Q: What does r2SCAN give for La2RhCuAu (space group P2_1/m)?
A: The real part of the relative permittivity at 633 nm is 1.1 and the optical dielectric constant (imaginary part, 633 nm) is 20.

Task: estimate the r2SCAN result for BaRh (space group Pnma).
Answer: real part of the relative permittivity at 633 nm 4.6 and optical dielectric constant (imaginary part, 633 nm) 20

Q: What does r2SCAN give for Ca2Zn3AlGe4 (space group P-4m2)?
A: The real part of the relative permittivity at 633 nm is 14 and the optical dielectric constant (imaginary part, 633 nm) is 20.

Q: What does r2SCAN give for Pd2CuAu (space group R-3m)?
A: The real part of the relative permittivity at 633 nm is -11 and the optical dielectric constant (imaginary part, 633 nm) is 19.